Relaxed structures from a DFT study of these cases:
- interstitial P in Ru2Al3 (I4/mmm)
- a neutral Al vacancy in Ru2Al3 (I4/mmm); the lowest of the inequivalent Al sites
- P trapped at a vacancy of Al in Ru2Al3 (I4/mmm); the lowest of the inequivalent Al sites
- a neutral Ru vacancy in Ru2Al3 (I4/mmm)
- P trapped at a vacancy of Ru in Ru2Al3 (I4/mmm)
- P migration by the interstitial mechanism in Ru2Al3 (I4/mmm)

They can include metastable forms, forms that only their symmetry keeps from distorting, and reference structures, such as a clean host or a free molecule. Many lattices were held, and may come from another functional. Learned potentials proposed many of the starting structures, and made any amorphous part.

A supercell (75 Al, 1 P and 50 Ru atoms), relaxed in r2SCAN:
126
Lattice="7.6993 -7.6993 -7.1388 7.6993 7.6993 7.1388 -7.6993 -7.6993 7.1388" pbc="T T T"
Ru 6.15 -6.162 -5.631
Ru 9.239 -6.146 -5.628
Al 7.688 -7.673 -4.378
Al 3.092 -9.251 -2.755
Al 6.149 -9.214 -2.794
Al 3.091 -6.185 -2.761
Al 6.138 -6.129 -2.785
Al 9.239 -6.118 -2.8
Al 3.079 -3.08 -2.776
Al 6.144 -3.079 -2.774
Al 9.239 -3.08 -2.787
Ru 7.663 -7.639 -1.562
Ru 4.628 -7.696 -1.51
Ru 4.613 -4.616 -1.512
Ru 7.689 -4.601 -1.527
Ru 10.789 -4.601 -1.527
Al 3.085 -9.243 -0.001
Al 6.157 -9.19 0
Al 0.007 -6.161 0
Al 3.072 -6.161 -0.001
Al 6.151 -6.13 0
Al 9.239 -6.013 0
Al 0.019 -3.079 0
Al 3.06 -3.079 -0.001
Al 6.156 -3.079 -0.001
Al 9.239 -3.08 0
Al 9.239 -0.146 0
Al 6.151 -0.029 0
Al 12.327 -0.03 0
Ru -1.571 -10.779 1.508
Ru 1.54 -10.779 1.506
Ru -1.549 -7.697 1.508
Ru 1.54 -7.712 1.51
Ru 4.628 -7.697 1.508
Ru -1.533 -4.616 1.511
Ru 1.54 -4.629 1.529
Ru 4.613 -4.616 1.511
Ru 7.689 -4.601 1.526
Ru 10.789 -4.601 1.527
Ru 7.689 -1.558 1.526
Ru 10.789 -1.558 1.526
Ru -1.533 -1.543 1.511
Ru 1.54 -1.53 1.529
Ru 4.613 -1.543 1.511
Ru 4.628 1.538 1.508
Ru 7.663 -7.639 1.56
Ru 7.663 1.48 1.56
Ru 10.815 1.48 1.56
Al -0.012 -12.306 2.754
Al -0.012 -9.251 2.754
Al 3.092 -9.252 2.754
Al 6.149 -9.213 2.793
Al -0.011 -6.185 2.76
Al 3.091 -6.185 2.76
Al 6.138 -6.129 2.784
Al 9.239 -6.118 2.799
Al 0.001 -3.08 2.775
Al 3.079 -3.079 2.774
Al 6.144 -3.079 2.773
Al 9.239 -3.08 2.786
Al 3.091 0.026 2.76
Al 6.138 -0.03 2.784
Al 9.239 -0.041 2.799
Al 12.341 -0.03 2.784
Al 9.239 3.009 2.81
Al 1.54 -7.74 4.339
Al 1.54 -4.69 4.328
Al -1.55 -4.645 4.345
Al 4.63 -4.645 4.345
Al 1.54 -1.469 4.328
Al 4.63 -1.514 4.345
Al -4.609 -7.673 4.377
Al -1.561 -7.729 4.354
Al 4.641 -7.73 4.354
Al 7.688 -7.673 4.377
Al -4.607 -4.607 4.383
Al 7.687 -4.607 4.383
Al 7.687 -1.552 4.383
Al 7.688 1.514 4.377
Al 4.641 1.571 4.354
Al 4.635 4.62 4.365
Al 7.7 4.62 4.363
Ru -0.01 -9.257 5.612
Ru 3.09 -9.257 5.612
Ru -3.086 -9.242 5.627
Ru -3.071 -6.162 5.629
Ru -0.036 -6.22 5.577
Ru 3.116 -6.22 5.577
Ru 6.15 -6.162 5.629
Ru 9.239 -6.147 5.627
Ru -3.048 -3.08 5.63
Ru -0.035 -3.08 5.554
Ru 3.117 -3.079 5.554
Ru 6.128 -3.08 5.631
Ru 9.239 -3.079 5.631
Ru 6.15 0.003 5.63
Ru 9.239 -0.013 5.627
Ru 3.116 0.061 5.577
Ru 6.166 3.083 5.627
Ru 9.239 3.071 5.609
Al -7.692 -7.698 7.138
Al -4.627 -7.698 7.138
Al 1.54 -5.259 7.138
Al -1.543 -4.669 7.138
Al 4.622 -4.669 7.138
Al -4.615 -4.616 7.138
Al 7.694 -4.616 7.138
P 1.541 -3.08 7.138
Al 4.622 -1.49 7.138
Al 7.694 -1.543 7.138
Al 1.539 -0.899 7.138
Al 4.628 1.57 7.138
Al 4.623 4.62 7.138
Ru -3.048 -3.08 8.646
Ru -0.037 -3.079 8.722
Ru 3.116 -3.08 8.722
Ru 3.116 0.06 8.699
Al -4.607 -4.607 9.893
Al -1.55 -4.645 9.931
Al 4.63 -4.645 9.931
Al 1.54 -1.469 9.948
Al 4.63 -1.514 9.931
Al 4.641 1.57 9.922
Al 4.635 4.62 9.912
Ru 1.54 -1.53 12.747
Ru -1.533 -1.543 12.765

A supercell (74 Al, 1 P and 50 Ru atoms), relaxed in r2SCAN:
125
Lattice="7.6993 -7.6993 -7.1388 7.6993 7.6993 7.1388 -7.6993 -7.6993 7.1388" pbc="T T T"
Ru 6.161 -6.161 -5.623
Al 3.08 -9.237 -2.773
Al 3.08 -6.224 -2.81
Al 6.162 -6.161 -2.777
Al 6.225 -3.08 -2.809
Al 9.238 -3.08 -2.773
P 3.08 -3.08 -2.719
Ru 4.566 -4.565 -1.601
Ru 4.626 -7.69 -1.514
Ru 7.691 -4.625 -1.514
Al -0.003 -12.317 0.003
Al -0.003 -9.241 0.003
Al 3.08 -9.239 -0.002
Al 0.003 -6.156 -0.004
Al 3.08 -6.155 -0.018
Al 6.158 -6.157 -0.004
Al 3.081 -3.08 0.042
Al 6.156 -3.08 -0.019
Al 9.24 -3.079 -0.002
Al 9.242 0.004 0.003
Al 12.317 0.004 0.003
Ru -1.544 -10.779 1.542
Ru 1.541 -10.779 1.515
Ru -1.538 -7.698 1.515
Ru 1.544 -7.693 1.506
Ru 4.617 -7.692 1.505
Ru -1.533 -4.616 1.506
Ru 1.541 -4.619 1.488
Ru 4.62 -4.619 1.488
Ru 7.694 -4.616 1.506
Ru -1.533 -1.543 1.506
Ru 1.542 -1.54 1.488
Ru 4.62 -1.54 1.488
Ru 7.694 -1.543 1.505
Ru 10.78 -1.54 1.515
Ru 1.544 1.534 1.506
Ru 4.617 1.534 1.506
Ru 7.699 1.539 1.515
Ru 10.78 1.544 1.543
Al 0.015 -12.336 2.763
Al 0.015 -9.222 2.763
Al 3.08 -9.234 2.77
Al 6.146 -9.221 2.763
Al 0.005 -6.155 2.766
Al 3.08 -6.153 2.76
Al 6.156 -6.155 2.766
Al 9.223 -6.145 2.763
Al 0.007 -3.079 2.76
Al 3.081 -3.079 2.769
Al 6.154 -3.08 2.76
Al 9.236 -3.079 2.77
Al 0.005 -0.004 2.766
Al 3.081 -0.006 2.76
Al 6.156 -0.004 2.766
Al 9.222 -0.014 2.762
Al 12.337 -0.014 2.763
Al -4.619 -7.634 4.329
Al 7.635 4.62 4.329
Al -1.538 -7.698 4.362
Al 1.544 -7.692 4.37
Al 4.616 -7.692 4.37
Al 7.699 -7.698 4.362
Al -4.619 -4.621 4.366
Al -1.532 -4.615 4.37
Al 1.548 -4.613 4.379
Al 4.614 -4.613 4.379
Al 7.693 -4.616 4.37
Al -1.532 -1.543 4.37
Al 1.548 -1.546 4.379
Al 4.614 -1.546 4.379
Al 7.692 -1.544 4.37
Al 1.545 1.532 4.37
Al 4.616 1.533 4.37
Al 7.699 1.539 4.362
Al 4.622 4.62 4.365
Ru -3.133 -9.293 5.538
Ru 9.294 3.134 5.538
Ru -0.008 -9.233 5.625
Ru 3.08 -9.238 5.623
Ru -3.073 -6.168 5.625
Ru 0.001 -6.16 5.626
Ru 3.081 -6.161 5.636
Ru 6.161 -6.16 5.626
Ru -3.078 -3.079 5.623
Ru 0 -3.079 5.635
Ru 6.162 -3.08 5.635
Ru 9.239 -3.08 5.623
Ru 0 0.001 5.626
Ru 3.081 0.002 5.636
Ru 6.161 0.001 5.626
Ru 9.234 0.009 5.625
Ru 3.08 3.079 5.623
Ru 6.169 3.075 5.625
Ru 3.081 -3.079 5.654
Al -7.696 -7.702 7.135
Al -4.618 -7.704 7.12
Al -1.541 -7.702 7.135
Al -4.619 -4.619 7.137
Al -1.535 -4.617 7.142
Al -1.535 -1.542 7.142
Al 1.543 1.536 7.142
Al 4.618 1.536 7.142
Al 4.62 4.62 7.137
Al 7.705 4.62 7.12
Al 1.546 -4.614 7.153
Al 4.615 -4.614 7.153
Al 1.546 -1.545 7.153
Al 4.615 -1.545 7.153
Ru -3.08 -3.079 8.654
Ru 0.005 -3.079 8.681
Ru 3.081 -3.08 8.669
Ru 0 0.001 8.654
Ru 3.081 -0.004 8.681
Ru 3.08 3.081 8.654
Al -4.619 -4.623 9.909
Al -1.553 -4.637 9.901
Al 1.546 -4.613 9.934
Al 4.614 -4.614 9.935
Al 1.547 -1.545 9.934
Al 4.615 -1.545 9.935
Al 4.638 1.554 9.901
Al 4.624 4.62 9.909
Ru 1.595 -1.594 12.677
Ru -1.53 -1.534 12.764
Ru 1.535 1.531 12.764

A supercell (75 Al, 1 P and 49 Ru atoms), relaxed in r2SCAN:
125
Lattice="7.6993 -7.6993 -7.1388 7.6993 7.6993 7.1388 -7.6993 -7.6993 7.1388" pbc="T T T"
P 6.475 -6.475 -5.707
Ru 6.196 -9.128 -5.604
Ru 9.129 -6.195 -5.604
Al 3.08 -12.316 -2.778
Al 3.066 -9.248 -2.779
Al 6.137 -9.243 -2.774
Al 3.066 -6.137 -2.797
Al 9.243 -6.137 -2.774
Al 3.106 -3.105 -2.812
Al 6.138 -3.066 -2.798
Al 9.248 -3.065 -2.779
Al 12.317 -3.08 -2.779
Al 6.172 -6.171 -2.661
Ru 4.615 -10.77 -1.522
Ru 4.612 -7.692 -1.536
Ru 4.627 -4.627 -1.525
Ru 7.692 -4.611 -1.536
Ru 10.77 -4.615 -1.522
Al 0.172 -0.171 -0.091
Al 3.069 -12.31 -0.004
Al 0.071 -12.204 -0.024
Al 0.025 -9.215 -0.008
Al 3.076 -9.234 -0.005
Al 6.155 -9.24 -0.005
Al 3.071 -6.156 -0.012
Al 6.169 -6.169 0.007
Al 9.241 -6.154 -0.005
Al 0.013 -6.149 -0.008
Al 0.018 -3.086 -0.011
Al 3.096 -3.095 -0.019
Al 6.157 -3.071 -0.012
Al 9.235 -3.076 -0.005
Al 12.31 -3.068 -0.004
Al 12.204 -0.071 -0.025
Al 3.086 -0.018 -0.011
Al 6.15 -0.012 -0.008
Al 9.216 -0.024 -0.008
Ru 1.533 -10.774 1.514
Ru 4.607 -10.779 1.511
Ru -1.542 -10.726 1.511
Ru -1.537 -7.665 1.505
Ru 1.546 -7.692 1.515
Ru 4.623 -7.696 1.501
Ru -1.535 -4.577 1.507
Ru 1.548 -4.617 1.513
Ru 4.632 -4.632 1.499
Ru 7.696 -4.623 1.501
Ru 10.779 -4.606 1.511
Ru 1.573 -1.572 1.505
Ru 4.618 -1.547 1.513
Ru 7.692 -1.545 1.515
Ru 10.774 -1.533 1.514
Ru 4.578 1.536 1.507
Ru 7.666 1.538 1.505
Ru 10.726 1.542 1.511
Al 6.164 -6.164 2.723
Al 3.065 -12.32 2.763
Al -0.012 -12.247 2.78
Al 0.002 -9.211 2.779
Al 3.087 -9.226 2.774
Al 6.15 -9.233 2.767
Al 3.092 -6.156 2.77
Al 0.002 -6.144 2.765
Al 9.234 -6.149 2.767
Al 0.01 -3.078 2.78
Al 3.115 -3.114 2.772
Al 6.157 -3.092 2.77
Al 9.226 -3.087 2.774
Al 12.321 -3.065 2.763
Al 3.078 -0.009 2.78
Al 6.145 -0.001 2.766
Al 9.211 -0.001 2.78
Al 12.247 0.012 2.781
Al 0.155 -0.155 2.91
Al -4.618 -7.681 4.354
Al -1.542 -7.68 4.366
Al 1.544 -7.684 4.365
Al 4.639 -7.677 4.394
Al 7.69 -7.689 4.371
Al 4.657 -4.657 4.406
Al -1.543 -4.611 4.366
Al 1.548 -4.627 4.37
Al 7.677 -4.639 4.394
Al 1.612 -1.611 4.414
Al 4.627 -1.547 4.37
Al 7.685 -1.544 4.365
Al 4.612 1.544 4.366
Al 7.681 1.543 4.366
Al 7.682 4.618 4.354
Ru -3.082 -9.239 5.604
Ru -0.005 -9.237 5.608
Ru 3.071 -9.246 5.605
Ru 6.159 -9.23 5.644
Ru -3.088 -6.15 5.629
Ru 0.001 -6.152 5.629
Ru 9.231 -6.159 5.644
Ru -0.002 -3.079 5.621
Ru 3.099 -3.098 5.633
Ru 9.246 -3.071 5.605
Ru 0.018 -0.018 5.597
Ru 3.079 0.002 5.621
Ru 6.153 0 5.629
Ru 9.238 0.006 5.608
Ru 6.151 3.089 5.629
Ru 9.239 3.083 5.604
Ru 3.094 -6.16 5.656
Ru 6.161 -3.093 5.656
Ru 6.183 -6.183 5.851
Al -1.551 -4.61 7.135
Al 1.521 -4.595 7.137
Al 4.569 -4.568 7.142
Al 4.595 -1.52 7.138
Al 4.61 1.552 7.135
Al 1.549 -1.548 7.154
Ru 0.002 -0.002 8.65
Ru -0.012 -3.077 8.654
Ru 3.087 -3.087 8.658
Ru 3.078 0.013 8.654
Al 4.655 -4.655 9.849
Al -1.558 -4.623 9.9
Al 1.51 -4.614 9.91
Al 1.545 -1.544 9.916
Al 4.615 -1.51 9.909
Al 4.623 1.559 9.9
Ru 1.573 -1.572 12.711

A supercell (75 Al, 1 P and 49 Ru atoms), relaxed in r2SCAN:
125
Lattice="7.6993 -7.6993 -7.1388 7.6993 7.6993 7.1388 -7.6993 -7.6993 7.1388" pbc="T T T"
Ru 6.16 -9.146 -5.598
Ru 9.146 -6.159 -5.598
Al 3.077 -9.242 -2.774
Al 3.027 -6.159 -2.781
Al 3.077 -3.077 -2.773
Al 9.243 -3.076 -2.774
Al 6.16 -3.027 -2.781
P 6.16 -6.159 -2.622
Ru 4.667 -7.652 -1.57
Ru 7.653 -7.653 -1.57
Ru 4.666 -4.666 -1.569
Ru 7.653 -4.665 -1.57
Ru 4.615 -10.766 -1.513
Ru 10.767 -4.614 -1.513
Al 0.105 -12.214 -0.053
Al 0.105 -0.105 -0.053
Al 12.214 -0.105 -0.053
Al 3.075 -12.31 -0.002
Al 0.009 -9.244 -0.002
Al 3.077 -9.242 0.007
Al 0.01 -6.159 -0.004
Al 3.073 -6.159 0
Al 0.009 -3.074 -0.002
Al 3.077 -3.076 0.007
Al 6.16 -3.072 0
Al 9.243 -3.076 0.007
Al 12.311 -3.074 -0.002
Al 3.075 -0.008 -0.002
Al 6.159 -0.01 -0.004
Al 9.245 -0.008 -0.002
Al 6.16 -6.159 0.051
Ru -1.54 -10.872 1.541
Ru 1.534 -10.785 1.523
Ru -1.54 -7.711 1.505
Ru 1.538 -7.701 1.516
Ru 4.62 -7.699 1.5
Ru -1.54 -4.608 1.505
Ru 1.538 -4.617 1.516
Ru 4.62 -4.619 1.5
Ru 7.699 -4.619 1.499
Ru 1.534 -1.533 1.523
Ru 4.618 -1.538 1.516
Ru 7.701 -1.538 1.516
Ru 10.786 -1.533 1.523
Ru 4.608 1.54 1.505
Ru 7.711 1.54 1.505
Ru 10.872 1.54 1.54
Al 6.16 -6.159 2.736
Al 3.08 -12.316 2.761
Al 0.002 -9.239 2.761
Al 3.084 -9.235 2.775
Al 6.16 -9.237 2.767
Al -0.006 -6.159 2.767
Al 3.082 -6.159 2.767
Al 9.238 -6.159 2.767
Al 0.002 -3.08 2.761
Al 3.084 -3.083 2.775
Al 6.16 -3.081 2.767
Al 9.236 -3.083 2.775
Al 12.317 -3.079 2.761
Al 3.08 -0.001 2.761
Al 6.159 0.006 2.767
Al 9.239 -0.002 2.761
Al 0.013 -12.306 2.853
Al 0.014 -0.013 2.852
Al 12.306 -0.013 2.852
Al -4.615 -7.693 4.362
Al -1.54 -7.704 4.369
Al 1.536 -7.693 4.361
Al 4.629 -7.689 4.376
Al 7.69 -7.689 4.376
Al -4.615 -4.625 4.362
Al -1.54 -4.615 4.369
Al 1.536 -4.625 4.362
Al 4.63 -4.629 4.376
Al 7.69 -4.629 4.376
Al -1.539 -1.592 4.358
Al 1.543 -1.543 4.365
Al 4.626 -1.535 4.362
Al 7.694 -1.535 4.362
Al 1.593 1.54 4.358
Al 4.615 1.54 4.37
Al 7.704 1.54 4.369
Al 4.626 4.615 4.362
Al 7.694 4.615 4.361
Ru -3.084 -9.251 5.626
Ru 0.005 -9.251 5.626
Ru 3.068 -9.251 5.6
Ru 6.16 -9.236 5.639
Ru -3.079 -6.159 5.628
Ru 0 -6.159 5.628
Ru 3.083 -6.159 5.639
Ru 9.237 -6.159 5.639
Ru 0.005 -3.068 5.626
Ru 3.068 -3.067 5.601
Ru 6.16 -3.082 5.639
Ru 9.252 -3.067 5.601
Ru 3.068 -0.004 5.626
Ru 6.16 0.001 5.628
Ru 9.251 -0.004 5.626
Ru 6.16 3.08 5.628
Ru 9.251 3.085 5.626
Ru 6.16 -6.159 5.776
Al -1.54 -4.609 7.135
Al 1.545 -4.611 7.136
Al 4.515 -4.514 7.086
Al -1.539 -1.547 7.139
Al 1.544 -1.543 7.146
Al 4.611 -1.545 7.137
Al 1.547 1.54 7.139
Al 4.609 1.54 7.135
Al 6.16 -6.159 8.467
Ru 0 0 8.638
Ru -3.081 -3.081 8.655
Ru 0.002 -3.081 8.655
Ru 3.086 -3.086 8.662
Ru 3.081 -0.002 8.655
Ru 3.082 3.082 8.655
Al -1.54 -4.625 9.905
Al 1.54 -4.618 9.9
Al 1.537 -1.536 9.914
Al 4.618 -1.54 9.9
Al 4.626 1.54 9.906
Al 4.607 -4.607 9.991
Ru 1.553 -1.552 12.739
